Calculated properties

- the reaction H2O2* → 2 OH* on Ir(111) precovered with 1.9 (EtCp) per nm², 1.61 nm² cell: harmonic transition-state theory on r²SCAN+rVV10//rev-vdW-DF2 (remark: the same calculation in rev-vdW-DF2 missed its lab check on clean surfaces' barriers; any barrier to entering the layer is left out) log10 of the reactive sticking coefficient at 300 °C, neglecting site blocking by the layer 0.0
- surface reaction Si2H6(ads) → 2 SiH3(ads) on Mo(321) with N(CH3)2 preadsorbed at a coverage of 3.6 nm⁻², lateral cell area: 1.11 nm²: harmonic transition-state theory on r²SCAN+rVV10//rev-vdW-DF2 (remark: the same calculation in rev-vdW-DF2 missed its lab check on clean surfaces' barriers; the layer rearranges into a higher form than its reference, and a lower one may exist; getting through the layer probably has a higher barrier; only an estimate, as no saddle converged) log10 of the reactive sticking coefficient at 300 °C, neglecting site blocking by the layer -0.1
- decomposition of HI* to H* and I* on the (10-12) surface of TaSi2, Si-terminated and precovered with 7.9 Si per nm², lateral cell area: 1.53 nm²: harmonic transition-state theory on RPBE//rev-vdW-DF2 log10 of the reaction probability per incident gas molecule at 300 °C -4.8
- C54-TiSi2(111) surface step SiHCl3(a) → SiHCl2(a) + Cl(a) (Si-terminated, 8.8 CH3/nm² preadsorbed), lateral cell area: 1.36 nm²: harmonic transition-state theory on RPBE//rev-vdW-DF2 (remark: the surface itself rearranges; the layer rearranges into a higher form than its reference, and a lower one may exist; may include a further rebuilding of the surface; a lower path may have been missed; may be too fast, as any rise to the separated fragments isn't counted) log10 of the reactive sticking coefficient at 300 °C, neglecting site blocking by the layer -33.1
- reaction Ru(hfac)2(CO)2* → Ru(CF3C(O)CC(CF3)O)(hfac)(CO)2* + H* on Ru(0001) precovered with 0.6 hfac per nm², 1.59 nm² cell, hfac: hexafluoroacetylacetonate: harmonic transition-state theory on RPBE//rev-vdW-DF2 (remark: any barrier to entering the layer is left out; may be too fast, as any rise to the separated fragments isn't counted) log10 of the reactive sticking coefficient at 300 °C, neglecting site blocking by the layer -30.3
- Co(CH2CHCH2)(CO)3* ⟶ Co(CH2CHCH)(CO)3* + H* on a 8.1 nm⁻² H-precovered, Si-terminated CoSi2(111) surface, lateral cell area: 1.49 nm²: harmonic transition-state theory on RPBE//rev-vdW-DF2 (remark: the layer has a lower arrangement that the search missed; the barrier may be far too high, as the path may not begin at the reactant's lowest pose; any barrier to entering the layer is left out; may be too fast, as any rise to the separated fragments isn't counted) log10 of the reactive sticking coefficient at 300 °C, neglecting site blocking by the layer -15.4
- the reaction Al(CH3CH(CH2)CH3)3* → Al(CH3CH(CH2)CH3)2* + CH3CH(CH2)CH3* on Al/Ni-terminated NiAl(110) precovered with 1.8 PF3 per nm², 1.64 nm² cell: harmonic transition-state theory on optB88-vdW//rev-vdW-DF2 (remark: the same calculation in rev-vdW-DF2 missed its lab check on clean surfaces' barriers; the saddle has no imaginary mode on a rigid slab; may be too fast, as any rise to the separated fragments isn't counted) log10 of the reactive sticking coefficient at 300 °C, neglecting site blocking by the layer 0.0
- dissociation of adsorbed TaF5 into TaF4* and F* on Al-terminated Al3Ta(110) bearing 7.2 CH3 per nm², lateral cell area: 1.4 nm²: harmonic transition-state theory on r²SCAN+rVV10//rev-vdW-DF2 (remark: the same calculation in rev-vdW-DF2 missed its lab check on clean surfaces' barriers; the layer has a lower arrangement that the search missed; the saddle has no imaginary mode on a rigid slab; the layer rearranges into a lower form than its reference; any barrier to entering the layer is left out; may be too fast, as any rise to the separated fragments isn't counted) log10 of the reactive sticking coefficient at 300 °C, neglecting site blocking by the layer 0.0
- reaction NiCp(NO)* → Ni(NO)* + (Cp)* on Si-terminated NiSi2(111) precovered with 5.2 I per nm², lateral cell area: 1.15 nm²: harmonic transition-state theory on optB88-vdW//rev-vdW-DF2 (remark: the same calculation in rev-vdW-DF2 missed its lab check on clean surfaces' barriers; may be too fast, as any rise to the separated fragments isn't counted) log10 of the reactive sticking coefficient at 300 °C, neglecting site blocking by the layer -4.6
- reaction Co(iPr-dad)2* → Co(CH3CH(CH3)NCHCNCH(CH3)CH3)(iPr-dad)* + H* on Co/Si-terminated CoSi(100) precovered with 10.2 H per nm², 1.56 nm² cell, iPr-dad: 1,4-diisopropyl-1,4-diazabutadiene: harmonic transition-state theory on RPBE//rev-vdW-DF2 (remark: any barrier to entering the layer is left out; may be too fast, as any rise to the separated fragments isn't counted) log10 of the reactive sticking coefficient at 300 °C, neglecting site blocking by the layer -30.3
- reaction Ni(EtCp)2* → Ni(EtCp)* + (EtCp)* on Ni/Si-terminated NiSi(111) precovered with 5.2 Cl per nm², lateral cell area: 1.54 nm²: harmonic transition-state theory on optB88-vdW//rev-vdW-DF2 (remark: the same calculation in rev-vdW-DF2 missed its lab check on clean surfaces' barriers; the layer rearranges into a higher form than its reference, and a lower one may exist; the search may have missed a lower arrangement of the layer; a lower path may have been missed; any barrier to entering the layer is left out; DFT didn't follow the whole path; the saddle is mainly another motion than the bond's breaking; may be too fast, as any rise to the separated fragments isn't counted) log10 of the reactive sticking coefficient at 300 °C, neglecting site blocking by the layer -4.7
- reaction MoH2Cp2* → MoH2(Cp)* + (Cp)* on Si-terminated tetragonal MoSi2(112) precovered with 3.6 N(CH3)2 per nm², lateral cell area: 1.65 nm²: harmonic transition-state theory on RPBE//rev-vdW-DF2 (remark: a lower path may have been missed; DFT didn't follow the whole path; may be too fast, as any rise to the separated fragments isn't counted) log10 of the reactive sticking coefficient at 300 °C, neglecting site blocking by the layer -39.3
- reaction Cu(hfac)(cod)* → Cu(cyclo[CCH2CH2CHCHCH2CH2CH])(hfac)* + H* on Al-terminated θ-CuAl2(001), cod: 1,5-cyclooctadiene, hfac: hexafluoroacetylacetonate: harmonic transition-state theory on r²SCAN+rVV10//rev-vdW-DF2 (remark: the same calculation in rev-vdW-DF2 missed its lab check on barriers; a lower path, on which other bonds change too, may exist; it probably has a faster way to split) log10 of the reaction probability per incident gas molecule at 300 °C 0.0
- reaction Ru(tmm)(CO)3* → Ru(CH2C(CH)CH2)(CO)3* + H* on Al-terminated RuAl(100) precovered with 14.9 Al per nm², 1.61 nm² cell, tmm: trimethylenemethane: harmonic transition-state theory on rev-vdW-DF2 (remark: this method missed its lab check on clean surfaces' barriers; the surface itself rearranges; the layer is metastable; a lower path, on which other bonds change too, may exist; may be too fast, as any rise to the separated fragments isn't counted) log10 of the reaction probability per incident gas molecule at 300 °C -2.2
- SiH3N(CH3)2* → N(CH3)2* + SiH3* on tetragonal WSi2(112) (Si-terminated) with 6.4 Br/nm² preadsorbed, lateral cell area: 1.24 nm²: harmonic transition-state theory on rev-vdW-DF2 (remark: this method missed its lab check on clean surfaces' barriers; the layer has a lower arrangement that the search missed; the surface itself rearranges; may be too fast, as any rise to the separated fragments isn't counted) log10 of the reactive sticking coefficient at 300 °C, neglecting site blocking by the layer -19.0
- reaction Ru(CO)4* → Ru(CO)3* + CO* on Ru/Si-terminated CsCl-type RuSi(110) precovered with 10.3 H per nm², lateral cell area: 0.97 nm²: harmonic transition-state theory on RPBE//rev-vdW-DF2 (remark: the layer rearranges into a higher form than its reference, and a lower one may exist; only an estimate, as no saddle converged; may be too fast, as any rise to the separated fragments isn't counted) log10 of the reactive sticking coefficient at 300 °C, neglecting site blocking by the layer 0.0
- H2O2* → OOH* + H* step on an Rh(111) slab with 2.5 Me-amd per nm² already adsorbed, 1.57 nm² cell, Me-amd: N,N'-dimethylacetamidinate: harmonic transition-state theory on optB88-vdW//rev-vdW-DF2 (remark: the same calculation in rev-vdW-DF2 missed its lab check on clean surfaces' barriers; any barrier to entering the layer is left out; may be too fast, as any rise to the separated fragments isn't counted; a reactant or product has no intact minimum) log10 of the reactive sticking coefficient at 300 °C, neglecting site blocking by the layer 0.0
- dissociation of adsorbed AlI3 into AlI2* and I* on Al-terminated Al3Ti(110) bearing 3.6 N(CH3)2 per nm², lateral cell area: 1.4 nm²: harmonic transition-state theory on optB88-vdW//rev-vdW-DF2 (remark: the same calculation in rev-vdW-DF2 missed its lab check on clean surfaces' barriers; the barrier may be too high, as the path starts above the reactants' lowest state; the saddle has no imaginary mode on a rigid slab; the layer rearranges into a higher form than its reference, and a lower one may exist; may be too fast, as any rise to the separated fragments isn't counted) log10 of the reactive sticking coefficient at 300 °C, neglecting site blocking by the layer -1.9
- the reaction Ni(CH2CHCH2)(Cp)* → Ni(CH2CHCH)(Cp)* + H* on Ni-terminated δ-Ni2Si(100) (axes b < a < c) precovered with 3.8 Cl per nm², 1.05 nm² cell: harmonic transition-state theory on optB88-vdW//rev-vdW-DF2 (remark: the same calculation in rev-vdW-DF2 missed its lab check on clean surfaces' barriers; the barrier may be too high, as the path starts above the reactants' lowest state; the layer rearranges into a higher form than its reference, and a lower one may exist; may be too fast, as any rise to the separated fragments isn't counted) log10 of the reactive sticking coefficient at 300 °C, neglecting site blocking by the layer 0.0